Computed values

Q: What does BEEF-vdW give for a nickel dopant on an iridium site in Ir3In7 (Im-3m, cubic) (1 out of 12)?
A: The substitution energy is -0.1 eV.

Task: estimate the SOGGA result for a cadmium dopant on a zinc site (site 5 of 5) in Mg2Zn5S7 (R3m, rhombohedral) (1 out of 15) (remark: doubtful: it includes the strain energy of another functional's geometry).
Answer: substitution energy 0.4 eV

Q: What does DFT-r2SCAN give for a sulfur dopant on a selenium site in Cd3Se2Te (Imm2, orthorhombic) (1 out of 10)?
A: The substitution energy is -0.1 eV.

Q: What does DFT-PBEsol give for a vanadium dopant on an aluminum site in B2 NiAl (1 out of 16)?
A: The substitution energy is 1.4 eV.

Task: estimate the DFT-HSE06 result for Bi substituting for Sb in Ni2Sn2Sb (P-1) (1 in 6).
Answer: substitution energy 0.4 eV

Q: What does MACE-MPA-0 (machine-learned potential) give for an iron dopant on a silicon site in L12 Ni3Si (1 out of 8)?
A: The substitution energy is 1.7 eV.

Task: estimate the DFT-r2SCAN result for B substituting for Ga (5-fold site) in Ga2GeO5 (Pnnm) (1 in 8).
Answer: substitution energy 0.7 eV

Q: What does rMS-RPBEl give for a lead dopant on a molybdenum site (next to 2 V and 6 W) in VW5Mo6 (Immm, orthorhombic) (1 out of 12) (remark: doubtful: it includes the strain energy of another functional's geometry)?
A: The substitution energy is 3.0 eV.

Task: estimate the DFT-HSE06 result for Se substituting for S (next to 1 Ca and 3 Mo) in CaMo6S8 (R-3) (1 in 16) (remark: doubtful: it includes the strain energy of another functional's geometry).
Answer: substitution energy 0.6 eV

Q: What does DFT-HSE06 give for an arsenic dopant on a germanium site in V6AlGe (Pm-3, cubic) (1 out of 4) (remark: doubtful)?
A: The substitution energy is -0.9 eV.

Q: What does WC give for Au substituting for Pt in Nb6PtAg (Pm-3) (1 in 4) (remark: doubtful: it includes the strain energy of another functional's geometry)?
A: The substitution energy is 1.3 eV.

Task: estimate the r²SCAN+D3(BJ) result for S substituting for Te in SbTeI (C2/m) (1 in 12).
Answer: substitution energy -0.3 eV